With ωB97X-D3(BJ), we obtain for gaseous SbCl3(NMe3) (name: trichloro(trimethylamine)antimony) a Hirshfeld charge on Sb of 0.45 e, a minimum Hirshfeld atomic charge q(Cl) of -0.25 e, a most positive Cl net atomic charge by Hirshfeld partitioning of -0.17 e and a net Hirshfeld charge on the coordinated trimethylamine of 0.16 e.